Computed values

[r²SCAN] ordered Hg0.375Zn0.625S0.75Te0.25 (P3m1, no. 156), +1% uniaxial strain along [0001]: average Poisson strain = -0.293 %
[r²SCAN] Mo6Ni7 (R-3m, no. 166), +2% uniaxial strain along [1-100]: average Poisson strain = -0.674 %